crystal & space group & system & functional & electron work function [eV] \\
\hline
keithconnite (Pd20Te7) & - & (01-12) facet & r²SCAN & 4.74 \\
HfZr4TiSi4 & P4/m, #83 & (121) facet & r²SCAN & 3.78 \\
Nb3NiSi3 & C2/m, #12 & (001) facet, spin-restricted & r²SCAN & 4.32 \\
Ag5Al4 & Cmcm, #63 & (001) facet & r²SCAN & 4.47 \\
ZrPd2Si2 & I4/mmm, #139 & (116) facet & r²SCAN & 4.21 \\
VRh & Cmmm, #65 & (111) facet & r²SCAN & 4.17 \\
CaAu2Si & Pnma, #62 & (101) facet & r²SCAN & 2.99 \\
CaTiAs2 & R-3m, #166 & (10-14) facet & r²SCAN & 4.14 \\
Zr3Sn2 & P4/mbm & (201) surface & r²SCAN & 4.26 \\
Fe3Sn4 & C2/m, #12 & (100) facet & RPBE & 3.87 \\
Bi5S7 & C2/m, #12 & (101) facet & r2SCAN+rVV10 & 4.21 \\
Nb2OsB2 & P4/mnc, #128 & (101) facet & r²SCAN & 4.46 \\
Ta4NiAl & P4/mcc, #124 & (211) facet, spin-restricted & r²SCAN & 4.43 \\
C15 CaNi2 & Fd-3m & (100) surface & r²SCAN & 3.12 \\
Nb2Mn3Al & P63/mmc & (11-20) surface & r²SCAN & 3.94 \\
Ge5Te6 & R-3m & (0001) surface & r²SCAN & 4.94 \\
BaSc2O2 & I4/mmm & (103) surface & r2SCAN+rVV10 & 2.77 \\
WCr2 & I4/mmm, #139 & (116) facet, spin-restricted & r²SCAN & 4.24 \\
HfRh3B & Pm-3m, #221 & (110) facet & r2SCAN+rVV10 & 4.11 \\
ZrPt2Cu & Pmmn, #59 & (001) facet & r²SCAN & 4.83 \\
Fe3Ir8 & C2/m, #12 & (31-2) facet & r²SCAN & 5.25 \\
β-molybdenum diboride & R-3m, #166 & (01-15) facet & r2SCAN+rVV10 & 4.52 \\
Hf6C5N & C2/m, #12 & (131) facet & r²SCAN & 3.54 \\
LiPd2Be & Fm-3m, #225 & (331) facet & r²SCAN & 3.74 \\
Cu2GeTe2S & Imm2, #44 & (100) facet & r²SCAN & 5.22 \\
Pd5Sn2 & Ibam, #72 & (112) facet & r²SCAN & 4.64 \\
La2AuSi3 & Fmmm, #69 & (110) facet & r²SCAN & 3.50 \\
Nb3N2 & C2/m, #12 & (131) facet & r²SCAN & 3.27 \\
CeRuAl & Pnma, #62 & (001) facet & r²SCAN & 3.14 \\
Sc3Si5 & P-62m & (20-21) surface & GGA-PBEsol & 4.06 \\
CaMgAl & Imma, #74 & (121) facet & r²SCAN & 3.25 \\
AgPtO2 & P2/m & (101) surface & r²SCAN & 5.14 \\